First-principles data

hexagonal La2O3, Pd(i) defect by DFT-r2SCAN => QTAIM charge of the Pd atom with the defect in the -2 charge state -0.79 e
Al5O12Y3 garnet, Pd(Y) defect by DFT-r2SCAN => QTAIM charge of the Pd atom with the defect in the +2 charge state 1.43 e, QTAIM charge of the Pd atom with the defect in the 0 charge state 1.24 e, QTAIM charge of the Pd atom with the defect in the -2 charge state 0.55 e, QTAIM charge of the Pd atom with the defect in the -3 charge state 0.02 e